## the 180° domain wall on (010) in polar orthorhombic (Pca21) HfO2, with the tetragonal pattern reversed and the polar layers shifted by half a cell, at +2% biaxial strain across the polar axis
DFT-PBEsol results
remark: not checked against measurements
change in polarization across the wall, with oxygen staying in its cation tetrahedron: 94.2 μC/cm²